crystal, symmetry, case, functional, ionization energy [eV]
AlZnAsSe, #160, "(11-20) surface plane, 6.0 Å slab", hybrid DFT (HSE06), 6.0
Ga2AlPAs2, Imm2, "(010) surface, 7.9 Å film", r2SCAN+D3(BJ), 5.5